| Crystal | Space group | Case | Theory | Remark | Result |
|---|---|---|---|---|---|
| RbO2F2 | C2/m | (010) surface plane, d_slab = 4.4 Å | r²SCAN | doubtful: the cells may differ in a second way, such as a distortion that only some of them made, so their differences needn't come from the stated change | workfunction 5.88 eV |
| TlCdSb | Pnma | - | vdW-DF-C09 | - | electronic density of states near the Fermi level (within about 0.4 eV) 0.161 states/eV per atom |
| rock-salt scandium monoselenide | Fm-3m | Te(Se) center, 1 out of 16 | PBEsol | - | electronic density of states near the Fermi level (within about 0.4 eV) 0.614 states/eV per atom |
| Mn4Co3Ni | I4/mmm | (100) surface, 4.0 Å film | r²SCAN | - | magnetization M 2.71 μB per atom |
| TaAu5 | C2/m | (100) surface, 11.9 Å film | PBEsol | - | surface energy σ 1.13 J/m² |
| HgZn7S4Te4 | P3m1 | Bi substituting for Te (site 4 of 4), 1 in 12 | r2SCAN+D3(BJ) | doubtful | net magnetic moment of the simulation cell (spin only) 0.206 Bohr magnetons; largest on-site spin moment 0.038 Bohr magnetons |
| HgZn5Te6 | R3 | Sb substituting for Te (site 2 of 4), 1 in 12 | PET-MAD-S 1.6 (machine-learned potential) | - | substitution energy 1.41 eV |
| Cu3Au-type PdCu3 | - | Hf(Pd) center, 1 out of 8 | r²SCAN | - | electronic density of states near the Fermi level (within about 0.4 eV) 0.363 states/eV per atom |
| Sn2Si2CGe3 | Cmm2 | neutral Vac(C) center (next to 4 Sn), 32-atom supercell, referenced to the pure elements | PET-OMAD-S (machine-learned potential) | - | formation energy E_f -1.42 eV |
| Rh3Pd | I4/mmm | neutral Vac(Rh) center (site 2 of 2), 32-atom supercell, Pd-rich conditions | r²SCAN | doubtful | formation energy E_f 1.54 eV |
| CoIr5Cu2Al6 | Pm | - | HSE06 | - | calculated energy band gap 0.00 eV |
| ScIrGa2 | P21/m | - | PET-OMAD-S (machine-learned potential) | - | arithmetic mean of the Voigt and Reuss shear moduli 37.03 GPa; Hill Young's modulus EH 100.7 GPa; Poisson's ratio (Hill) 0.360; polycrystalline P-wave velocity 4.214 km s⁻¹; speed of sound (shear waves, polycrystal) 1.969 km s⁻¹; Debye temperature ΘD from the average sound velocity 259.9 K |
| Fe | Fm-3m | (001) surface, 10.2 Å film | PBEsol | - | electronic density of states near the Fermi level (within about 0.2 eV) 1.258 states/eV per atom; spin polarization near EF 2.61 %; largest on-site spin moment 2.590 Bohr magnetons |
| Zr2AuAg | I4/mmm | (100) surface plane, d_slab = 10.6 Å | mTASK | - | electronic density of states near the Fermi level (within about 0.2 eV) 1.000 states/eV per atom |
| UPtSn | P-62m | - | r²SCAN | - | calculated energy band gap 0.00 eV |
| Nb2WMo6 | C2/m | (100) surface plane, d_slab = 18.2 Å | HSEsol | doubtful: it includes the strain energy of another functional's geometry | surface energy σ 3.61 J/m² |